1. H-transfer step from adsorbed CH3C(O)CHC(CH2)O to the Co(0001) surface, CH3C(O)CHC(CH2)O* → CH2C(O)CHC(CH2)O* + H*: harmonic transition-state theory on rev-vdW-DF2 (remark: this method missed its lab check on barriers) base-10 logarithm of the forward reaction rate constant in s⁻¹ at 200 °C 6.0, base-10 logarithm of the forward reaction rate constant in s⁻¹ at 300 °C 7.2, base-10 logarithm of the forward reaction rate constant in s⁻¹ at 400 °C 8.1, lg(k_rev/s⁻¹) at 300 °C, site-normalised, unit coverages 5.6
2. reaction Ta(NH3)* → Ta* + NH3* on N-terminated ε-TaN(10-11): harmonic transition-state theory on r2SCAN+rVV10//rev-vdW-DF2 (remark: the same calculation in rev-vdW-DF2 missed its lab check on barriers) base-10 logarithm of the forward reaction rate constant in s⁻¹ at 200 °C -0.8, base-10 logarithm of the forward reaction rate constant in s⁻¹ at 300 °C 1.4, base-10 logarithm of the forward reaction rate constant in s⁻¹ at 400 °C 3.0, lg(k_rev/s⁻¹) at 300 °C, site-normalised, unit coverages 2.0
3. formation of 2 carbon adatoms from surface-bound C2 on the ruthenium (10-15) face: harmonic transition-state theory on RPBE//rev-vdW-DF2 base-10 logarithm of the forward reaction rate constant in s⁻¹ at 200 °C -5.3, base-10 logarithm of the forward reaction rate constant in s⁻¹ at 300 °C -2.1, base-10 logarithm of the forward reaction rate constant in s⁻¹ at 400 °C 0.1, lg(k_rev/s⁻¹) at 300 °C, site-normalised, unit coverages -0.8
4. the reaction SiIOH* → SiOH* + I* on Si-terminated tetragonal MoSi2(112): harmonic transition-state theory on RPBE//rev-vdW-DF2 base-10 logarithm of the forward reaction rate constant in s⁻¹ at 200 °C 11.3, base-10 logarithm of the forward reaction rate constant in s⁻¹ at 300 °C 11.5, base-10 logarithm of the forward reaction rate constant in s⁻¹ at 400 °C 11.6
5. surface reaction CH3CH2OH_ads → CH2CH2OH_ads + H_ads on Mo(110) with 10.7 × 10¹⁴ cm⁻² of preadsorbed F, cell cross-section 1.12 nm^2: harmonic transition-state theory on r2SCAN+rVV10//rev-vdW-DF2 (remark: the same calculation in rev-vdW-DF2 missed its lab check on clean surfaces' barriers; the layer has a lower arrangement that the search missed; the layer rearranges into a higher form than its reference, and a lower one may exist) base-10 logarithm of the forward reaction rate constant in s⁻¹ at 200 °C 4.3, base-10 logarithm of the forward reaction rate constant in s⁻¹ at 300 °C 5.7, base-10 logarithm of the forward reaction rate constant in s⁻¹ at 400 °C 6.6, lg(k_rev/s⁻¹) at 300 °C, site-normalised, unit coverages 4.5
6. the reaction CH3CHNC(CH3)NC(CH2)CH3* → CH3C(CH2)NC(CH3)NCCH3* + H* on Ni-terminated δ-Ni2Si(100) (axes b < a < c): harmonic transition-state theory on RPBE//rev-vdW-DF2 base-10 logarithm of the forward reaction rate constant in s⁻¹ at 200 °C 4.9, base-10 logarithm of the forward reaction rate constant in s⁻¹ at 300 °C 6.5, base-10 logarithm of the forward reaction rate constant in s⁻¹ at 400 °C 7.6, lg(k_rev/s⁻¹) at 300 °C, site-normalised, unit coverages 7.5, log10 of the reaction probability per incident gas molecule at 300 °C -6.6
7. SiCl(ads) → Cl(ads) + Si(ads) on Rh(211) with 23.4 Si atoms per nm² preadsorbed, cell cross-section 1.07 nm^2: harmonic transition-state theory on rev-vdW-DF2 (remark: this method missed its lab check on clean surfaces' barriers; the surface itself rearranges; the layer rearranges into a lower form than its reference; an adsorbed state may be short-lived; the layer has a lower arrangement that the search missed; the barrier may be far too high, as the path may not begin at the reactant's lowest pose; counts from the reactant's rearranged layer; the top may be too high, as its layer is in a higher form than the reactant's; only an estimate, as no saddle converged; may be too fast, as any rise to the separated fragments isn't counted) base-10 logarithm of the forward reaction rate constant in s⁻¹ at 200 °C 6.5, base-10 logarithm of the forward reaction rate constant in s⁻¹ at 300 °C 7.6, base-10 logarithm of the forward reaction rate constant in s⁻¹ at 400 °C 8.3
8. loss of SiCl2 from cyclo[C(CH2CH3)(SiCl2)CHCHCHCH](a) to give EtCp(a) + SiCl2(a) on CoSi2 (Si-terminated (111) surface): harmonic transition-state theory on rev-vdW-DF2 (remark: this method missed its lab check on barriers) base-10 logarithm of the forward reaction rate constant in s⁻¹ at 200 °C 6.1, base-10 logarithm of the forward reaction rate constant in s⁻¹ at 300 °C 7.5, base-10 logarithm of the forward reaction rate constant in s⁻¹ at 400 °C 8.5, lg(k_rev/s⁻¹) at 300 °C, site-normalised, unit coverages 4.0
9. dissociation of adsorbed Ti(C2H5)I3 into adsorbed TiI3 and C2H5 on the Al-terminated Al3Ti(110) surface: harmonic transition-state theory on optB88-vdW//rev-vdW-DF2 (remark: the same calculation in rev-vdW-DF2 missed its lab check on barriers; the saddle has no imaginary mode on a rigid slab) base-10 logarithm of the forward reaction rate constant in s⁻¹ at 200 °C 9.6, base-10 logarithm of the forward reaction rate constant in s⁻¹ at 300 °C 10.3, base-10 logarithm of the forward reaction rate constant in s⁻¹ at 400 °C 10.7, lg(k_rev/s⁻¹) at 300 °C, site-normalised, unit coverages 9.1
10. dissociation of adsorbed Al(CH3O)Cl2 into adsorbed AlCl2 and CH3O on the Al-terminated Al3Ta(110) surface: harmonic transition-state theory on optB88-vdW//rev-vdW-DF2 (remark: the same calculation in rev-vdW-DF2 missed its lab check on barriers) base-10 logarithm of the forward reaction rate constant in s⁻¹ at 200 °C 2.8, base-10 logarithm of the forward reaction rate constant in s⁻¹ at 300 °C 4.5, base-10 logarithm of the forward reaction rate constant in s⁻¹ at 400 °C 5.7, lg(k_rev/s⁻¹) at 300 °C, site-normalised, unit coverages 11.3, log10 of the reaction probability per incident gas molecule at 300 °C 0.0
11. reaction Ti(N(CH3)2)2NCl* → Ti(N(CH3)2)2N* + Cl* on N/Ti-terminated TiN(100): harmonic transition-state theory on RPBE//rev-vdW-DF2 base-10 logarithm of the forward reaction rate constant in s⁻¹ at 200 °C 6.0, base-10 logarithm of the forward reaction rate constant in s⁻¹ at 300 °C 7.3, base-10 logarithm of the forward reaction rate constant in s⁻¹ at 400 °C 8.2, lg(k_rev/s⁻¹) at 300 °C, site-normalised, unit coverages 7.2
12. CHOH* → HCO* + H* on the Al-terminated θ-CuAl2(001) surface: harmonic transition-state theory on optB88-vdW//rev-vdW-DF2 (remark: the same calculation in rev-vdW-DF2 missed its lab check on barriers) base-10 logarithm of the forward reaction rate constant in s⁻¹ at 200 °C 6.3, base-10 logarithm of the forward reaction rate constant in s⁻¹ at 300 °C 7.5, base-10 logarithm of the forward reaction rate constant in s⁻¹ at 400 °C 8.3, lg(k_rev/s⁻¹) at 300 °C, site-normalised, unit coverages 1.2